Relaxed structures from a DFT study of the aqueous cleavage of the Si-Si bond of SiH2(SiH3)-SiH3 (a cluster model of silicon) by HF with acetic acid; 3 further explicit waters, its parts already together

They can include metastable forms and fragments. Learned potentials proposed many of the starting structures.

The reactants' complex (2 C, 1 F, 19 H, 5 O and 3 Si atoms, singlet), relaxed in B3LYP-D4 in a continuum of water:
30
pbc="F F F"
Si 0.729 1.081 -1.983
Si 1.466 1.873 0.099
Si 3.443 0.761 0.709
F -1.722 3.656 -0.216
C -2.395 -1.532 -1.689
C -1.39 -1.597 -0.579
O -0.658 -2.685 -0.577
O -1.253 -0.701 0.262
O 1.176 -2.877 1.252
O 0.044 -0.886 2.709
O -2.791 1.521 0.353
H 1.597 1.646 -3.052
H -0.676 1.468 -2.268
H 0.837 -0.399 -2.046
H 0.441 1.663 1.153
H 1.742 3.333 0.006
H 4.53 1.078 -0.257
H 3.896 1.16 2.069
H 3.234 -0.71 0.701
H -2.128 2.778 0.023
H -1.869 -1.592 -2.654
H -3.064 -2.405 -1.623
H -2.976 -0.605 -1.634
H -3.124 1.535 1.264
H 2.033 -2.606 0.887
H -0.436 -0.718 1.866
H 0.05 -2.705 0.16
H 0.551 -0.077 2.874
H 0.936 -2.168 1.9
H -2.22 0.711 0.29
